Q: What does HSE12 give for CoSn (C2/m)?
A: The near-Fermi-level density of states (DOS, window half-width ≈ 0.2 eV) is 0.317 states/eV per atom.

Task: estimate the PBEsol+SOC result for CGeSi2 (Pmc21) (-1.5% biaxial strain in (100), no Poisson relaxation).
Answer: near-Fermi-level density of states (DOS, window half-width ≈ 0.2 eV) 0.065 states/eV per atom

Q: What does r2SCAN meta-GGA give for Hf2O3 (C2/m)?
A: The mass per unit volume is 10.45 g/cm³, the average distance from each atom to its closest neighbor is 2.135 angstrom, the a-axis length is 5.376 angstrom, the lattice parameter b is 9.168 angstrom, the c is 5.426 angstrom and the angle between the a and c axes of the conventional cell is 105.9 degrees.

Task: estimate the DFT (PBEsol) result for MoWCu2Rh2 (Imm2).
Answer: theoretical band gap 0.0 eV

Task: estimate the mBEEF result for ZrO2 (Pca21).
Answer: orientationally averaged effective hole mass (harmonic average) 1.993 mₑ

Q: What does r2SCAN meta-GGA give for Co3FePd3 (Imm2) (P = 4 GPa) (remark: doubtful: it relaxed to a cell whose proportions differ from the given one's by over 8%)?
A: The near-Fermi-level density of states (DOS, window half-width ≈ 0.2 eV) is 0.697 states/eV per atom, the spin polarization around the Fermi energy is -64.78 % and the largest atomic spin magnetic moment is 3.158 Bohr magnetons.

Q: What does DFT (PBEsol) give for F6Fr2Pd (Fm-3m)?
A: The heat of formation is -2.1 eV atom⁻¹.

Q: What does r2SCAN meta-GGA give for half-Heusler CoSbV (↑↑ spin arrangement)?
A: The largest atomic spin magnetic moment is 1.557 Bohr magnetons.

Task: estimate the DFT-LDA result for Ge2Bi2S2Te3 (R3m).
Answer: theoretical band gap 0.4 eV

Q: What does PBEsol+DMFT give for CrNV2 (P63/mmc) (constrained to the Ti2CrN lattice)?
A: The maximum PM-phase persistent d-shell moment is 4.238 Bohr magnetons and the largest instantaneous d-shell moment m_inst is 4.357 Bohr magnetons.

Q: What does GAM give for In2B2PAs3 (Cm) (+1.5% biaxial strain in the (010) plane, other dimensions held)?
A: The strain-induced change in total energy is 4.854 meV atom⁻¹ and the mean in-plane normal stress in the tension-positive convention is 2.584 GPa.

Q: What does vdW-DF-cx give for Cu3NO3Se (R3c) (remark: doubtful: it includes the strain energy of another functional's geometry)?
A: The heat of formation is 0.0 eV atom⁻¹.

Task: estimate the HSE06 hybrid DFT result for MgLa2O4 (Cmce).
Answer: theoretical minimum direct band gap 4.885 eV

Task: estimate the DFT (PBEsol) result for FeNa2Se4Sn (I-4) (remark: not the ground state).
Answer: cell volume per atom 28 Å³/atom

Task: estimate the r2SCAN meta-GGA result for C2InV5 (Immm).
Answer: mass per unit volume 6.796 g/cm³, average distance from each atom to its closest neighbor 2.183 angstrom, a-axis length 3.103 angstrom, lattice parameter b 5.559 angstrom, c 11.15 angstrom and ⟨d⟩ from the In site to its 12 NNs 2.823 angstrom

Q: What does HSE06 hybrid DFT give for Ru2CoNi2Al3 (R3m) (+2% uniaxial strain along [1-100]) (remark: doubtful: the cells may be in different spin or electronic states, so their differences needn't come from the stated change)?
A: The near-Fermi-level density of states (DOS, window half-width ≈ 0.2 eV) is 0.246 states/eV per atom, the spin polarization around the Fermi energy is -2.67 % and the largest atomic spin magnetic moment is 2.354 Bohr magnetons.

Q: What does TM give for C2H6Cd (P21/c)?
A: The theoretical band gap is 3.6 eV.

Task: estimate the BEEF-vdW result for MnTe4V2 (Cm) (remark: doubtful: it includes the strain energy of another functional's geometry).
Answer: heat of formation -0.2 eV atom⁻¹

Q: What does r2SCAN meta-GGA give for MnNiZn6 (I4/mmm) (P = 12 GPa)?
A: The theoretical band gap is 0.0 eV.

Task: estimate the DFT (PBEsol) result for BaO8SrZr3 (Cm).
Answer: Debye temperature from elastic constants 391.4 K

Task: estimate the HSE06 hybrid DFT result for InGa2NSb2 (Cm).
Answer: theoretical band gap 0.0 eV

Task: estimate the MACE-MPA-0 (machine-learned potential) result for GeIn4Ti5 (P4/mmm).
Answer: heat of formation -0.2 eV atom⁻¹

Q: What does PET-MAD-S 1.6+D3(BJ) (machine-learned potential) give for C36H30N4 (P-1) (P = 2 GPa) (remark: without LO-TO splitting)?
A: The top zone-centre optical mode is 3276 cm-1.

Q: What does AM05 give for PdPtSeTe3 (P3m1) (remark: doubtful: it includes the strain energy of another functional's geometry)?
A: The heat of formation is -0.3 eV atom⁻¹.